compound & system & theory & remark & segregation energy ΔE$_{seg}$ from a bulk Cu substitutional site (negative if bound) [eV] \\
\hline
Bi at the Σ17 (410)[001] symmetric tilt grain boundary in fcc Cu & substituting for Cu 1.1 Å from the boundary plane, one solute atom per 0.79 nm² & r²SCAN & this method missed its lab check & -0.87 \\